First-principles data

1. MgAgAsO$_{4}$ [I-4]: DFT (r2SCAN) powder d 0.68 pm/V, largest d with pump and harmonic polarised alike 0.93 pm/V, Miller ratio 0.105 pm/V